CaTa2O6 (Pmmn) by r2SCAN → crystallographic density Dx 7.91 g/cm3, E_hull (compound itself excluded from the hull) 112 meV/atom, E_coh 7.07 eV/atom
ScMnBi2 (P-3m1) by r2SCAN → crystallographic density Dx 8.28 g/cm3, E_hull (compound itself excluded from the hull) 55 meV/atom, E_coh 3.34 eV/atom, electronic DOS g(EF) 0.46 per eV per atom
La3Sn5 (Cmcm) by r2SCAN → crystallographic density Dx 7.14 g/cm3, E_hull (compound itself excluded from the hull) 7 meV/atom, E_coh 4.31 eV/atom, electronic DOS g(EF) 0.70 per eV per atom
Zr4SnB2Te (P-6m2) by r2SCAN → crystallographic density Dx 6.76 g/cm3, E_hull (compound itself excluded from the hull) 94 meV/atom, E_coh 5.87 eV/atom, electronic DOS g(EF) 0.39 per eV per atom
LiCuFeF6 (P4_2nm) by r2SCAN+U → crystallographic density Dx 4.08 g/cm3, E_hull (compound itself excluded from the hull) 10 meV/atom
WMoCl6 (Fm-3m) by r2SCAN+rVV10 → crystallographic density Dx 3.62 g/cm3, E_hull (compound itself excluded from the hull) 333 meV/atom, E_coh 3.61 eV/atom
Cs2NiSb2 (Immm) by r2SCAN → crystallographic density Dx 4.88 g/cm3, E_hull (compound itself excluded from the hull) 93 meV/atom, E_coh 2.62 eV/atom, electronic DOS g(EF) 0.30 per eV per atom
GdAsO4 (Cmcm) by r2SCAN+rVV10 → crystallographic density Dx 6.14 g/cm3, E_hull (compound itself excluded from the hull) 59 meV/atom, E_coh 5.70 eV/atom